bare Ru(0001) slab, bis(acetylacetonato)dicarbonylruthenium adsorbed, 1.57 nm² cell by transition-state theory on r²SCAN+rVV10 (remark: the adsorbed molecule has a nearly broken bond) → E_a(molecular desorption, 250 °C) in the Arrhenius rate law 4.38 eV, log10 of the frequency factor for molecular desorption in s⁻¹ at 250 °C 20.9, log10(k_des/s⁻¹) for molecular desorption at 150 °C -31.3, log10(k_des/s⁻¹) for molecular desorption at 250 °C -21.3, log10(k_des/s⁻¹) for molecular desorption at 350 °C -14.5, log10(k_des/s⁻¹) for molecular desorption at 450 °C -9.7
O-terminated TiN(111) with 1 ML O on the sites of the next N layer and H on 1/3 of the O atoms, aniline adsorbed, 0.93 nm² cell by transition-state theory on optB88-vdW//r²SCAN+rVV10 (remark: not checked against measurements) → E_a(molecular desorption, 250 °C) in the Arrhenius rate law 0.93 eV, log10(k_des/s⁻¹) for molecular desorption at 150 °C 6.1, log10(k_des/s⁻¹) for molecular desorption at 250 °C 8.3, log10(k_des/s⁻¹) for molecular desorption at 350 °C 9.7, log10(k_des/s⁻¹) for molecular desorption at 450 °C 10.7
a-Si3N4 with 4.3 NH2/nm² and 4.3 NH/nm², MoO2Cl2 adsorbed on a full inhibitor layer of acetylacetone (enol) (bound by Hacac + NH2* → C5H7O2* + NH3; 3.4 per nm²), less one molecule per cell,, 1.16 nm² cell by transition-state theory on HSE06-D3(BJ)//r²SCAN+rVV10 (remark: not checked against measurements; one patch of a glass that a learned potential made; the slab has a lower form; with estimated vibrations) → E_a(molecular desorption, 400 °C) in the Arrhenius rate law 0.94 eV, log10(k_des/s⁻¹) for molecular desorption at 250 °C 9.3, log10(k_des/s⁻¹) for molecular desorption at 400 °C 11.4, log10(k_des/s⁻¹) for molecular desorption at 550 °C 12.6
a-SiO2 slab with 4.1 surface OH per nm², MoO2Br2 adsorbed on a full inhibitor layer of acetic acid (bound by AcOH + OH* → C2H3O2* + H2O; 3.4 per nm²), 1.45 nm² cell by transition-state theory on optB88-vdW//r²SCAN+rVV10 (remark: not checked against measurements; one patch of a glass that a learned potential made; the slab has a lower form; with estimated vibrations) → E_a(molecular desorption, 400 °C) in the Arrhenius rate law 0.90 eV, log10(k_des/s⁻¹) for molecular desorption at 250 °C 9.3, log10(k_des/s⁻¹) for molecular desorption at 400 °C 11.2, log10(k_des/s⁻¹) for molecular desorption at 550 °C 12.4